K$_{2}$Li$_{2}$TeS (Imma); WC; energy of mixing from KLiTe and KLiS in the P4/nmm structure 29.77 meV/atom